First-principles data

Al substituting for Hf in amorphous HfO2 sandwiched between Ru(0001) electrodes (2.6 Å from the outermost electrode layer at interface 1, site with 5 O + 3 Ru nearest neighbours, areal density 10.5×10¹³ cm⁻²) was studied in DFT-r2SCAN (remark: one site in one model; includes another atom's leaving its site; includes a wider rearrangement of the stack; not checked against measurements), where its formation energy at the electrode's Fermi level, against fcc Al and hcp Hf equals 1.44 eV. Within PBEsol + Kubo-Greenwood, randomly distributed substitutional Al on Ti sites in titanium nitride (Fm-3m, #225) (5.8 defects per 100 lattice sites, i.e. 12% of the Ti sublattice, static lattice, directionally averaged) (remark: not checked against measurements) is found to have a residual resistivity ρ_0 of 26.4 μΩ·cm and a residual resistivity per unit defect concentration of 4.6 μΩ cm per % of sites. Within optB88-vdW on rev-vdW-DF2 geometries, an ordered monolayer of the phosphonic acid C8H19O3P (R-PO(OH)2 → RPO3* + H2, R = octyl) on clean W(110) single-crystal surface (1-molecule cell, 3.54 molecules/nm²) (remark: not checked against measurements; noisy by about 0.05 eV) is found to have a φ (uncoated substrate) of 5.06 eV. SiH3Cl adsorbed on Ni-terminated δ-Ni2Si(100) (axes b < a < c) was studied in rev-vdW-DF2 (remark: this method missed its lab check), where its adsorption energy ΔE_ads (exothermic negative) equals -1.84 eV and its reaction energy to form it from the gases SiH4, HCl and H2 equals -2.60 eV. Within a mean-field microkinetic model on r2SCAN+rVV10//rev-vdW-DF2 (worse than guessing on published processes), Rh-on-Rh(111) thermal ALD (Rh(C5H5)(C2H4)2 → NH3 → H2) (doses: 10 Pa for 2 s then 100 Pa for 10 s then 100 Pa for 10 s, with 5 s purges) (remark: this model missed its lab check; the model has no sink for the precursor's carbon, so any that stays limits growth; the slab's lower magnetic state isn't used; self-limited growth; the cycles swing, perhaps falsely, and their mean is taken) is found to have a net GPC (Rh, 200 °C) of 0.21 atoms/nm². Within DFT-r2SCAN, a Zn atom (bonded to 4 O at 1.91 to 2.00 Å) in amorphous Ga-Zn-O with Ga:Zn = 1:1 (quenched sample no. 1, free of defects) (remark: such values missed their lab check; a learned potential made the glass) is found to have a zinc-67 quadrupolar coupling C_Q of 6.4 MHz and a η_Q of 0.65. Within HSE06-D3(BJ)//r2SCAN+rVV10, the ligand transfer O* + CCl4 → O-CCl3* + Cl*, which hands Cl to a top Ga atom (originally bonded to 3 O) on bare β-Ga2O3(010) (1.37 nm² cell) (remark: not checked against measurements; its electronic state is in doubt; the path was followed in a higher electronic state; the surface is metastable, as it has a lower form) is found to have an activation energy from the adsorbed state of 0.62 eV, an energy of the TS referenced to the separated reactants of -0.24 eV, an activation barrier in the reverse direction of 2.88 eV and an overall barrier (largest rise from any state to a later one) of 0.62 eV. An oxygen divacancy (V(O)–V(O)) in quartz-type germania (charge -1, spin 1/2, about C2 symmetry, nucleus: O with 2 Ge at 1.72 to 1.80 Å, 3.78 Å from the atom with the most spin, mean of 2 alike) was studied in DFT-HSE06, where its principal component of A(¹⁷O) with the smallest absolute value equals -41.0 MHz, its oxygen-17 hyperfine interaction tensor eigenvalue with the middle absolute value equals -41.3 MHz, its ¹⁷O HFC principal value A_ii (greatest in magnitude) equals -60.8 MHz and its core spin-polarisation contribution to A_iso(¹⁷O) equals 4.53 MHz. Within DFT-HSE06, a tin substitutional complexed with a hydrogen interstitial (Sn(Si)–H(i)) in c-silicon (total magnetic moment 1 μB for q = 0 and 0 μB for q = -1) (remark: one charge is never the lowest (negative U)) is found to have a (0/-) thermodynamic transition level above the valence band edge of 0.58 eV and a (0/-) thermodynamic transition level below the conduction band edge of 0.56 eV. An O atom (bonded to 2 In and 1 Zn; 3.28 Å from the defect) at interstitial H (charge +1; as a hydroxyl; nearest metals Ga at 2.6 Å, In at 2.6 Å, In at 2.6 Å, In at 3.0 Å and Zn at 3.2 Å) in amorphous indium gallium zinc oxide with an atomic ratio of In:Ga:Zn = 3:1:1 was studied in LAK on r2SCAN geometries (remark: such values missed their lab check; a learned potential made the glass), where its ¹⁷O quadrupole coupling constant (C_Q) equals 4.06 MHz. Within r2SCAN+SOC, LaPtIn (P-62m, #189) (r2SCAN-relaxed structure) is found to have a Sharvin conductance per unit area through the (0001) plane of 0.453 ×10¹⁵ S/m², a Sharvin conductance per unit area through the (10-10) plane of 0.278 ×10¹⁵ S/m², a Sharvin conductance per unit area through the (11-20) plane of 0.277 ×10¹⁵ S/m² and a Sharvin conductance per unit area through the (10-11) plane of 0.419 ×10¹⁵ S/m². Within ωB97M-V/SMD//B3LYP-D4, the Si–Cl bond-breaking reaction in water between HF and the SiH(SiH3)2–Cl cluster model of halogen-etched Si (associative pathway, 3 additional explicit waters, etchant concentration 1 mol/L) (remark: this method missed its lab check) is found to have a Gibbs free energy of association of the separated reactants into the reactant complex at 25 °C of 26.6 kJ/mol, a Gibbs energy change at 25 °C on going from the separated reactants to transition state 1 (Si-F formation accompanied by 2 H transfers) of 32.6 kJ/mol, a ΔG(INT) vs. separated reactants (adduct, 25 °C) of 2.6 kJ/mol and a ΔG of the product complex vs. separated reactants (25 °C) of -7.5 kJ/mol. A vacancy on Zn's site in wurtzite ZnO (P63mc) (charge -2, no free-carrier scattering, 1e20 defects/cm³, averaged over directions) was studied in HSE06 (partly with r2SCAN force constants) + T-matrix and Boltzmann transport (remark: the same calculation in r2SCAN missed its lab check on dopants that give free carriers; the defect's scattering is probably a little low; a lower structure may have been missed; this charge state may not be the stable one; rough, as an atom is too loosely held to be harmonic), where its phonon thermal conductivity at 300 K with mean free paths limited to 20 nm by boundary scattering equals 7.97 W m⁻¹ K⁻¹, its phonon thermal conductivity at 300 K with mean free paths limited to 100 nm by boundary scattering equals 12.8 W m⁻¹ K⁻¹ and its phonon thermal conductivity at 300 K with mean free paths limited to 1000 nm by boundary scattering equals 18.4 W m⁻¹ K⁻¹. An O atom (bonded to 2 Ga; to 1 In and 2 Ga without the defect; 2.47 Å from the defect) at an O vacancy (charge 0; the missing O was bonded to 1 In and 2 Ga; nearest metals Ga at 2.0 Å, In at 2.0 Å, Ga at 2.7 Å, Ga at 3.2 Å and In at 3.5 Å) in amorphous In-Ga-O with In:Ga = 3:1 was studied in DFT-r2SCAN (remark: not checked against measurements; a learned potential made the glass; with the core hole its sign may differ), where its O 1s BE shift (initial state only) vs. mean O BE of the defect-free film equals -0.47 eV and its initial-state O 1s core-level shift (CLS) from the same atom's binding energy in the pristine structure equals 0.19 eV. Within DFT (LDA), AlN (wurtzite), Sc content 37.5% of cation sites (zero external stress, single Al30Sc18N48 SQS cell, lowest-lying free (unconstrained) switching path found, 48-f.u. cell) (remark: not checked against measurements; its saddle is one of uniform reversal) is found to have an energy barrier for polarization reversal of 23.7 meV per formula unit. a free-standing slab model of the anatase (I41/amd) TiO2 (100) surface containing 8 cation layers (2×1 in-plane cell, uptake of 4 HF per face per 72 Å²) was studied in one-shot HSE06 on r2SCAN+rVV10 orbitals and geometries (remark: not checked against measurements), where its surface energy σ (mean of both faces, relative to the crystal and free HF at 0 K) equals -0.43 J/m^2 and its adsorption energy per HF relative to the bare film (negative if favorable) equals -1.261 eV.